Simulation summary

Within DFT (r2SCAN), Ca$_3$Ni$_2$Sn$_4$ [C2/m] is found to have an average QTAIM atomic volume of Ca of 14.9 Å^3, an average QTAIM atomic volume of Ni of 18.6 Å^3 and an average QTAIM atomic volume of Sn of 33.1 Å^3.
CaCu2Sb2 [I4/mmm] was studied in DFT (r2SCAN), where its average QTAIM atomic volume of Ca equals 15.4 Å^3, its average QTAIM atomic volume of Cu equals 16.1 Å^3 and its average QTAIM atomic volume of Sb equals 31.2 Å^3.
CaSc$_4$In$_5$ [P4/mmm] was studied in DFT (r2SCAN), where its average QTAIM atomic volume of Ca equals 15.3 Å^3, its average QTAIM atomic volume of Sc equals 13.6 Å^3 and its average QTAIM atomic volume of In equals 33.0 Å^3.
Within DFT (r2SCAN), LaCo$_2$SbN [Cmcm] is found to have an average QTAIM atomic volume of La of 19.6 Å^3, an average QTAIM atomic volume of Co of 13.3 Å^3, an average QTAIM atomic volume of Sb of 22.8 Å^3 and an average QTAIM atomic volume of N of 12.5 Å^3.
Ta4AlGeC2 [P-6m2] was studied in DFT (r2SCAN), where its average QTAIM atomic volume of Ta equals 14.0 Å^3, its average QTAIM atomic volume of Al equals 17.0 Å^3, its average QTAIM atomic volume of Ge equals 18.5 Å^3 and its average QTAIM atomic volume of C equals 11.1 Å^3.
Within DFT (r2SCAN), LiLa$_3$SnS$_7$ [P6$_3$] is found to have an average QTAIM atomic volume of Li of 3.6 Å^3, an average QTAIM atomic volume of La of 20.9 Å^3, an average QTAIM atomic volume of Sn of 16.8 Å^3 and an average QTAIM atomic volume of S of 28.4 Å^3.
Within r2SCAN+rVV10, Rb$_6$BrCl$_5$ [C2/m] is found to have an average QTAIM atomic volume of Rb of 29.0 Å^3, an average QTAIM atomic volume of Br of 46.9 Å^3 and an average QTAIM atomic volume of Cl of 40.3 Å^3.
Within DFT (r2SCAN), Y$_2$Cu$_2$Se [R$\bar{3}$m] is found to have an average QTAIM atomic volume of Y of 16.3 Å^3, an average QTAIM atomic volume of Cu of 20.0 Å^3 and an average QTAIM atomic volume of Se of 33.0 Å^3.
Within DFT (r2SCAN), RuAg$_2$Zn$_5$ [I4/mmm] is found to have an average QTAIM atomic volume of Ru of 17.7 Å^3, an average QTAIM atomic volume of Ag of 17.2 Å^3 and an average QTAIM atomic volume of Zn of 12.8 Å^3.
Within r2SCAN+rVV10, La$_4$Bi$_2$AsSe [P2/m] is found to have an average QTAIM atomic volume of La of 24.2 Å^3, an average QTAIM atomic volume of Bi of 44.8 Å^3, an average QTAIM atomic volume of As of 37.2 Å^3 and an average QTAIM atomic volume of Se of 35.4 Å^3.
Ra$_4$NpN$_5$ [I4] was studied in DFT (r2SCAN), where its average QTAIM atomic volume of Ra equals 29.1 Å^3, its average QTAIM atomic volume of Np equals 16.2 Å^3 and its average QTAIM atomic volume of N equals 17.3 Å^3.
Within DFT (r2SCAN), Sc$_6$AsTe$_3$S$_2$ [C2/m] is found to have an average QTAIM atomic volume of Sc of 11.7 Å^3, an average QTAIM atomic volume of As of 30.4 Å^3, an average QTAIM atomic volume of Te of 36.2 Å^3 and an average QTAIM atomic volume of S of 26.4 Å^3.
Within r2SCAN+rVV10, Tl$_3$UNp$_2$S$_6$ [C2/m] is found to have an average QTAIM atomic volume of Tl of 30.3 Å^3, an average QTAIM atomic volume of U of 21.2 Å^3, an average QTAIM atomic volume of Np of 21.1 Å^3 and an average QTAIM atomic volume of S of 28.4 Å^3.
Within DFT (r2SCAN), Ni$_{12}$GeB$_5$ [Immm] is found to have an average QTAIM atomic volume of Ni of 9.9 Å^3, an average QTAIM atomic volume of Ge of 12.3 Å^3 and an average QTAIM atomic volume of B of 6.8 Å^3.
Within r2SCAN+rVV10, KNa$_5$P$_2$ [Immm] is found to have an average QTAIM atomic volume of K of 28.1 Å^3, an average QTAIM atomic volume of Na of 13.3 Å^3 and an average QTAIM atomic volume of P of 67.6 Å^3.
K2Fe(CO3)2 [C2/m] was studied in r2SCAN+U, where its average QTAIM atomic volume of K equals 17.2 Å^3, its average QTAIM atomic volume of Fe equals 9.6 Å^3, its average QTAIM atomic volume of C equals 3.2 Å^3 and its average QTAIM atomic volume of O equals 14.0 Å^3.